Computed values

Calculations on Ru diffusing by the vacancy mechanism in IrO2 (space group P4_2/mnm, no. 136) (substituting for Ir, as a complex with a vacant Ir site) with optB86b-vdW on r2SCAN geometries (remark: not checked against measurements) yield an impurity–vacancy binding energy (positive if attractive) of 0.02 eV.